Computed values

We ran HSEsol+SOC on orthorhombic Ga2NSb (space group Pmc21, orthorhombic) (at 4 GPa) and found that its calculated band-gap energy is 0.00 eV.
When hexagonal LaAu5 (space group P6/mmm, hexagonal) is calculated with vdW-DF3-opt1, the cell volume per atom is 20.8 Å3/atom.